formula; method; interface energy [J/m²]
ScRh/3C-SiC(100) interface; r2SCAN meta-GGA; 1.23
V3B2/4H-SiC(000-1) interface; r2SCAN meta-GGA; 2.74
MoNi3/Ge(110) interface; r2SCAN meta-GGA; 0.57
NbIr/BAs(001) interface; r2SCAN meta-GGA; 1.05
HfAl3/SiGe(100) interface; r2SCAN meta-GGA; 0.76
Lu3Si5/Si(110) interface, with interfacial Li; r2SCAN meta-GGA; 0.60
YIn/GaAs(100) interface; r2SCAN meta-GGA; -1.22
HfPt3/AlAs(001) interface; r2SCAN meta-GGA; 0.90
Hf4CuSi4/O-terminated diamond(111) interface; r2SCAN meta-GGA; -5.59
CoSn2/Ge(111) interface; r2SCAN meta-GGA; 0.71
TaV2/α-Ga2O3(0001) interface; r2SCAN meta-GGA; -2.38
K on AlAs(110); r2SCAN meta-GGA; 0.03
PtSi/3C-SiC(110) interface; r2SCAN meta-GGA; 1.72
RhSb/ZnO(0001) interface; r2SCAN meta-GGA; 1.36
ZrRuSi/ZnO(10-10) interface; r2SCAN meta-GGA; -0.85
TiSi on Si(001), with segregated Al; r2SCAN meta-GGA; 1.48
Ag/CdSe(10-10) interface; r2SCAN meta-GGA; 0.39
V3Ir on SiGe(001); r2SCAN meta-GGA; 0.85
ScIn3/AlGaAs2(110) interface; r2SCAN meta-GGA; 0.44
CoAl on GaAs(001); r2SCAN meta-GGA; 1.19
Zr2Rh/AlN(0001) interface; r2SCAN meta-GGA; 1.31
PtAl2/In2AsP(001) interface; r2SCAN meta-GGA; 0.89
Sc3RuC4/GaN(10-10) interface; r2SCAN meta-GGA; 0.99
ScAg4 on Si(111); r2SCAN meta-GGA; 0.38
Hf2Ni on GaSb(110); r2SCAN meta-GGA; 0.12
ZrRu on Ge(110); r2SCAN meta-GGA; 0.46
Ba/H-terminated diamond(100) interface; r2SCAN meta-GGA; 0.46
MoIr3/GaP(100) interface; r2SCAN meta-GGA; 1.35
Y3Si5/Si(100) interface, with interfacial Sr; r2SCAN meta-GGA; 0.72
Ag3Sb on ZnO(000-1); r2SCAN meta-GGA; 1.05
TaCr2 on InGaAs2(001); r2SCAN meta-GGA; 0.85
Lu3Si5/Si(100) interface, with interfacial Se; r2SCAN meta-GGA; 0.55